Computed values

At the PBE0-D3(BJ) level, the gas-phase reaction [Sr(OiPr)2]2 → 2 Sr(OiPr)2 (remark: not checked against measurements) shows an enthalpy change of dissociation at 298 K of 249.1 kJ mol⁻¹ and an entropy change of the reaction at 298 K and 1 bar of 233 J/(mol K).

At the ωB97M-V//PBE0-D3(BJ) level, the gas-phase reaction [GeMe2]2 → 2 GeMe2 (remark: not checked against measurements; unsure, as CCSD(T) disagrees; a structure keeps a stray imaginary mode) shows an enthalpy change of dissociation at 298 K of 127.9 kJ mol⁻¹, a ΔG_r at 298 K and 1 bar of 76 kJ mol⁻¹, a ΔG_r at 500 K and 1 bar of 41 kJ mol⁻¹ and a ΔG_r at 700 K and 1 bar of 7 kJ mol⁻¹.

At the r2SCAN-D4//PBE0-D3(BJ) level, the gas-phase reaction Ta3F15 → 3 TaF5 (remark: not checked against measurements) shows a ΔH_d at 298 K (dissociation) of 198.0 kJ mol⁻¹.

At the r2SCAN-D4//PBE0-D3(BJ) level, the gas-phase reaction [PbCl2]2 → 2 PbCl2 (remark: not checked against measurements) shows an enthalpy change of dissociation at 298 K of 127.9 kJ mol⁻¹.

According to CCSD(T)//PBE0-D3(BJ), the gas-phase reaction [BH2F]2 → 2 BH2F (remark: not checked against measurements) has an enthalpy change of dissociation at 298 K of 54.8 kJ mol⁻¹.

According to ωB97M-V//PBE0-D3(BJ) in PySCF, the gas-phase reaction Cu2Cl2 → 2 CuCl (remark: not checked against measurements) has a ΔH_d at 298 K (dissociation) of 212.4 kJ mol⁻¹.

According to optB88-vdW//PBE0-D3(BJ), the gas-phase reaction Sc2Cp4Cl2 → 2 ScCp2Cl (remark: not checked against measurements) has a ΔH_d at 298 K (dissociation) of 158.1 kJ mol⁻¹.

At the r2SCAN-D4//PBE0-D3(BJ) level, the gas-phase reaction Nb2(CH3O)10 → 2 Nb(CH3O)5 (remark: not checked against measurements) shows a ΔH_d at 298 K (dissociation) of 134.6 kJ mol⁻¹.

At the r2SCAN-D4//PBE0-D3(BJ) level, the gas-phase reaction [Y(OtBu)3]2 → 2 Y(OtBu)3 (remark: not checked against measurements) shows an enthalpy change of dissociation at 298 K of 291.5 kJ mol⁻¹.

According to ωB97M(2)//PBE0-D3(BJ), the gas-phase reaction [Ti(SH)4]2 → 2 Ti(SH)4 (remark: not checked against measurements) has an enthalpy change of dissociation at 298 K of 102.1 kJ mol⁻¹.

At the ωB97M(2)//PBE0-D3(BJ) level, the gas-phase reaction [MoI5]2 → 2 MoI5 (remark: not checked against measurements; a ground state's spin is unsure) shows an enthalpy change of dissociation at 298 K of 74.0 kJ mol⁻¹.

According to r2SCAN-D4//PBE0-D3(BJ), the gas-phase reaction [GaCl]2 → 2 GaCl has an enthalpy change of dissociation at 298 K of 63.3 kJ mol⁻¹.

At the r2SCAN+rVV10//PBE0-D3(BJ) level, the gas-phase reaction W2O2F8 → 2 WOF4 (remark: not checked against measurements) shows a ΔH_d at 298 K (dissociation) of 63.7 kJ mol⁻¹.

At the r2SCAN-D4//PBE0-D3(BJ) level, the gas-phase reaction [GaMe2(OAc)]2 → 2 GaMe2(OAc) (remark: not checked against measurements) shows an enthalpy change of dissociation at 298 K of 78.0 kJ mol⁻¹.

According to ωB97M(2)//PBE0-D3(BJ), the gas-phase reaction [Mg(SiMe3)2]2 → 2 Mg(SiMe3)2 (remark: not checked against measurements) has an enthalpy change of dissociation at 298 K of 63.3 kJ mol⁻¹.

According to ωB97M-V//PBE0-D3(BJ), the gas-phase reaction [GaH2(NEt2)]2 → 2 GaH2(NEt2) (remark: not checked against measurements) has an enthalpy change of dissociation at 298 K of 196.1 kJ mol⁻¹, a ΔG_r at 298 K and 1 bar of 129 kJ mol⁻¹, a ΔG_r at 500 K and 1 bar of 84 kJ mol⁻¹ and a ΔG_r at 700 K and 1 bar of 40 kJ mol⁻¹.

According to ωB97M-V//PBE0-D3(BJ), the gas-phase reaction [NiCl2]2 → 2 NiCl2 (remark: not checked against measurements; spin-contaminated; a ground state's spin is unsure) has an enthalpy change of dissociation at 298 K of 129.8 kJ mol⁻¹, a ΔG_r at 298 K and 1 bar of 86 kJ mol⁻¹, a ΔG_r at 500 K and 1 bar of 55 kJ mol⁻¹ and a ΔG_r at 700 K and 1 bar of 25 kJ mol⁻¹.

At the CCSD(T)//PBE0-D3(BJ) level, the gas-phase reaction [Y(OH)3]2 → 2 Y(OH)3 (remark: not checked against measurements) shows an enthalpy change of dissociation at 298 K of 274.7 kJ mol⁻¹.

According to ωB97M-V//PBE0-D3(BJ), the gas-phase reaction [FeBr2]2 → 2 FeBr2 (remark: spin-contaminated; a ground state's spin is unsure) has an enthalpy change of dissociation at 298 K of 144.6 kJ mol⁻¹, a ΔG_r at 298 K and 1 bar of 94 kJ mol⁻¹, a ΔG_r at 500 K and 1 bar of 58 kJ mol⁻¹ and a ΔG_r at 700 K and 1 bar of 22 kJ mol⁻¹.

At the ωB97M-V//PBE0-D3(BJ) level, the gas-phase reaction [Al(SiH3)3]2 → 2 Al(SiH3)3 (remark: not checked against measurements) shows an enthalpy change of dissociation at 298 K of 116.5 kJ mol⁻¹, a ΔG_r at 298 K and 1 bar of 45 kJ mol⁻¹, a ΔG_r at 500 K and 1 bar of -3 kJ mol⁻¹ and a ΔG_r at 700 K and 1 bar of -49 kJ mol⁻¹.

At the PBE0-D3(BJ) level, the gas-phase reaction [Zn(iPr)2]2 → 2 Zn(iPr)2 (remark: not checked against measurements; the dimer is a loose pair) shows an enthalpy change of dissociation at 298 K of 30.8 kJ mol⁻¹ and an entropy change of the reaction at 298 K and 1 bar of 190 J/(mol K).

At the CCSD(T)//PBE0-D3(BJ) level, the gas-phase reaction [InMe2(OH)]2 → 2 InMe2(OH) (remark: not checked against measurements) shows an enthalpy change of dissociation at 298 K of 203.4 kJ mol⁻¹.

At the r2SCAN-D4//PBE0-D3(BJ) level, the gas-phase reaction [GaMe2(NEt2)]2 → 2 GaMe2(NEt2) (remark: not checked against measurements) shows an enthalpy change of dissociation at 298 K of 183.6 kJ mol⁻¹.

At the ωB97M-V//PBE0-D3(BJ) level, the gas-phase reaction [Y(SiH3)3]2 → 2 Y(SiH3)3 (remark: not checked against measurements) shows an enthalpy change of dissociation at 298 K of 359.6 kJ mol⁻¹, a ΔG_r at 298 K and 1 bar of 276 kJ mol⁻¹, a ΔG_r at 500 K and 1 bar of 222 kJ mol⁻¹ and a ΔG_r at 700 K and 1 bar of 170 kJ mol⁻¹.